First-principles data

- rock-salt InN(001) surface, 11.8 Å thick film: DFT-PBE γ_surf 0.7 J/m2
- Mg2AgZn in Fm-3m, (110) surface, 11.7 Å film: PET-OMat-S (machine-learned potential) γ_surf 0.7 J/m2
- MnSb in P63/mmc, (10-10) surface, 3.4 Å film: DFT-PBEsol γ_surf 1.0 J/m2
- L11 PdPt(112̄0) surface in No. 166, 9.8 Å thick film: PET-OMat-S (machine-learned potential) γ_surf 1.8 J/m2
- zircon-type ZrSiO₄(110) surface, 7.1 Å thick film: rigid-ion Morse (force field) γ_surf 2.3 J/m2
- alpha′-InAg₃(111) surface in No. 221, 7.3 Å thick film: SevenNet-0 (machine-learned potential) γ_surf 0.6 J/m2
- NiCoGeSi(110) surface in No. 25, 4.4 Å thick film: PET-OMat-S (machine-learned potential) (remark: doubtful) γ_surf 0.9 J/m2
- ZrTiO4 in P21, (001) surface, 5.1 Å film: SevenNet-0 (machine-learned potential) γ_surf 1.9 J/m2
- ordered RuGe₀.₅Si₀.₅(110) surface in No. 123, 6.3 Å thick film: PET-OMat-S (machine-learned potential) γ_surf 1.4 J/m2
- FeCo(001) surface in No. 74, 11.9 Å thick film: DFT-PBE (remark: doubtful: it includes the strain energy of another functional's geometry) γ_surf 2.5 J/m2
- NiIrTi₂Ge₂(100) surface in No. 31, 7.7 Å thick film: DFT (r2SCAN) γ_surf 2.2 J/m2
- PtGeO₃(010) surface in No. 9, 11.7 Å thick film: DFT (r2SCAN) (remark: doubtful: it includes the strain energy of another functional's geometry) γ_surf 1.4 J/m2